{"compound": "free-standing (101) slab of tetragonal (P42/nmc) ZrO2 with 5 cation layers", "system": "indexed on a 3.6 × 3.6 × 5.2 Å cell, with 6 H2O taken up on each face per 45 Å² cell", "method": "one-shot HSE06 on r²SCAN+rVV10 orbitals and geometries", "remark": "this method missed its lab check; some molecules are loosely bound and turn easily; sensitive to the arrangement of H; the k-mesh can miss a band edge", "ionisation energy (from the bulk band edge, mean of both faces) [eV]": 6.51}
{"compound": "substrate-free Hf0.5Zr0.5O2 film with a thickness of 6 cation layers, cut parallel to the (100) plane of the polar Pca21 crystal", "system": "polar axis c, Hf and Zr in alternate planes, with 4 H2O taken up on each face per 26 Å² cell", "method": "one-shot HSE06 on r²SCAN+rVV10 orbitals and geometries", "remark": "this method missed its lab check; some molecules are loosely bound and turn easily; sensitive to the arrangement of H; the k-mesh can miss a band edge", "ionisation energy (from the bulk band edge, polarization's positive face) [eV]": 6.28, "ionisation energy (from the bulk band edge, polarization's negative face) [eV]": 6.55}
{"compound": "a free-standing (100) film of 12 cation layers cut from tetragonal (P42/nmc) HfO2", "system": "indexed on a 3.6 × 3.6 × 5.2 Å cell, bare", "method": "one-shot HSE06 on r²SCAN+rVV10 orbitals and geometries", "remark": "not checked against measurements; it may have no barrier to the lower form; only metastable; the k-mesh can miss a band edge", "ionisation energy (face with the higher vacuum level) [eV]": 6.91, "ionisation energy (face with the lower vacuum level) [eV]": 5.94, "electron affinity (face with the higher vacuum level) [eV]": 2.22, "electron affinity (face with the lower vacuum level) [eV]": 1.25, "calculated band gap (counting any surface states) [eV]": 4.69}